According to r2SCAN+rVV10, orthorhombic Ca7Bi3O2 (Cmmm) has a bare conduction-electron plasma energy Ep of 2.15 eV, a minimum unscreened ħω_p over polarizations of 0.80 eV, an energy of the lowest-lying plasmon of 8.94 eV, a solar energy absorption of an opaque layer of 68 %, a T_vis of a 10 nm film of 48 % and a width of the hyperbolic region of 0.00 eV.
According to DFT (r2SCAN), tetragonal CaAg4In6 (I-42m) has a bare conduction-electron plasma energy Ep of 4.65 eV, a minimum unscreened ħω_p over polarizations of 4.26 eV, an energy of the lowest-lying plasmon of 10.54 eV, a plasmonic quality factor −ε1/ε2 at 633 nm of 0.89, a solar energy absorption of an opaque layer of 26 % and a T_vis of a 10 nm film of 20 %.
According to DFT (r2SCAN), MnPd6Al (P4/mmm) has a bare conduction-electron plasma energy Ep of 5.26 eV, a plasmonic quality factor −ε1/ε2 at 633 nm of 0.05, a solar energy absorption of an opaque layer of 36 %, a T_vis of a 10 nm film of 18 %, a width of the hyperbolic region of 0.00 eV and an average interband ε₂ between 800 and 2500 nm of 34.
At the DFT (r2SCAN) level, trigonal Ca2Au7Al12 (P-3) shows a bare conduction-electron plasma energy Ep of 4.54 eV, a minimum unscreened ħω_p over polarizations of 4.23 eV, an energy of the lowest-lying plasmon of 14.35 eV, a plasmonic quality factor −ε1/ε2 at 633 nm of 0.41, a solar energy absorption of an opaque layer of 34 % and a T_vis of a 10 nm film of 24 %.
According to DFT (r2SCAN), hexagonal NbRuB (P-62m) has a bare conduction-electron plasma energy Ep of 3.92 eV, a minimum unscreened ħω_p over polarizations of 2.26 eV, a solar energy absorption of an opaque layer of 44 %, a T_vis of a 10 nm film of 14 %, a width of the hyperbolic region of 0.00 eV and an average interband ε₂ between 800 and 2500 nm of 26.
At the DFT (r2SCAN) level, orthorhombic Sc5Au2Ga2 (Cmce) shows a bare conduction-electron plasma energy Ep of 2.19 eV, a minimum unscreened ħω_p over polarizations of 1.81 eV, an energy of the lowest-lying plasmon of 13.39 eV, a plasmonic quality factor −ε1/ε2 at 633 nm of 0.37, a solar energy absorption of an opaque layer of 42 % and a T_vis of a 10 nm film of 36 %.
At the DFT (r2SCAN) level, orthorhombic Nb2Rh3Ir3 (Pmmm) shows a bare conduction-electron plasma energy Ep of 5.50 eV, a minimum unscreened ħω_p over polarizations of 5.14 eV, an energy of the lowest-lying plasmon of 9.59 eV, a solar energy absorption of an opaque layer of 37 %, a T_vis of a 10 nm film of 8 % and a width of the hyperbolic region of 0.00 eV.
At the DFT (r2SCAN) level, orthorhombic SrNi2Al3 (Cmcm) shows a bare conduction-electron plasma energy Ep of 3.41 eV, a minimum unscreened ħω_p over polarizations of 3.33 eV, an energy of the lowest-lying plasmon of 14.21 eV, a solar energy absorption of an opaque layer of 46 %, a T_vis of a 10 nm film of 33 % and a width of the hyperbolic region of 0.00 eV.
At the DFT (r2SCAN) level, orthorhombic Y2Sn5 (Pmmn) shows a bare conduction-electron plasma energy Ep of 4.54 eV, a minimum unscreened ħω_p over polarizations of 2.43 eV, an energy of the lowest-lying plasmon of 14.11 eV, a plasmonic quality factor −ε1/ε2 at 633 nm of 0.33, a solar energy absorption of an opaque layer of 34 % and a T_vis of a 10 nm film of 23 %.
At the DFT (r2SCAN) level, tetragonal Zr4RhGa (I422) shows a bare conduction-electron plasma energy Ep of 3.09 eV, a minimum unscreened ħω_p over polarizations of 2.27 eV, an energy of the lowest-lying plasmon of 16.59 eV, a plasmonic quality factor −ε1/ε2 at 633 nm of 0.37, a solar energy absorption of an opaque layer of 36 % and a T_vis of a 10 nm film of 26 %.
According to DFT (r2SCAN), tetragonal Pd6GaSn (P4/mmm) has a bare conduction-electron plasma energy Ep of 4.16 eV, a minimum unscreened ħω_p over polarizations of 4.09 eV, a plasmonic quality factor −ε1/ε2 at 633 nm of 0.16, a solar energy absorption of an opaque layer of 38 %, a T_vis of a 10 nm film of 15 % and a width of the hyperbolic region of 0.00 eV.
At the DFT (r2SCAN) level, tetragonal TiCu5Zn2 (I4/mmm) shows a bare conduction-electron plasma energy Ep of 4.39 eV, a minimum unscreened ħω_p over polarizations of 2.59 eV, an energy of the lowest-lying plasmon of 13.42 eV, a solar energy absorption of an opaque layer of 40 %, a T_vis of a 10 nm film of 19 % and a width of the hyperbolic region of 0.00 eV.
According to DFT (r2SCAN), hexagonal LaAgAs (P6_3/mmc) has a bare conduction-electron plasma energy Ep of 3.12 eV, a minimum unscreened ħω_p over polarizations of 2.53 eV, an energy of the lowest-lying plasmon of 12.63 eV, a solar energy absorption of an opaque layer of 58 %, a T_vis of a 10 nm film of 30 % and a width of the hyperbolic region of 0.00 eV.
At the DFT (r2SCAN) level, monoclinic Au3AlSn (C2/m) shows a bare conduction-electron plasma energy Ep of 5.56 eV, a minimum unscreened ħω_p over polarizations of 4.80 eV, an energy of the lowest-lying plasmon of 10.60 eV, a plasmonic quality factor −ε1/ε2 at 633 nm of 1.0, a solar energy absorption of an opaque layer of 25 % and a T_vis of a 10 nm film of 25 %.
According to DFT (r2SCAN), tetragonal Ca2Rh5Ga2Ge (P4/mbm) has a bare conduction-electron plasma energy Ep of 2.71 eV, a minimum unscreened ħω_p over polarizations of 2.65 eV, an energy of the lowest-lying plasmon of 12.28 eV, a solar energy absorption of an opaque layer of 48 %, a T_vis of a 10 nm film of 28 % and a width of the hyperbolic region of 0.00 eV.
According to DFT (r2SCAN), tetragonal La2Ag2Sn (P4/mbm) has a bare conduction-electron plasma energy Ep of 3.18 eV, a minimum unscreened ħω_p over polarizations of 2.94 eV, an energy of the lowest-lying plasmon of 11.25 eV, a plasmonic quality factor −ε1/ε2 at 633 nm of 0.12, a solar energy absorption of an opaque layer of 43 % and a T_vis of a 10 nm film of 28 %.